Computed values

According to r²SCAN, Y3RhIr2In2Sn (Amm2) has a formation energy from the elements of -0.86 eV atom⁻¹.

At the r²SCAN level, LaIr2Si2N (I4/mmm) shows a formation energy from the elements of -1.26 eV atom⁻¹.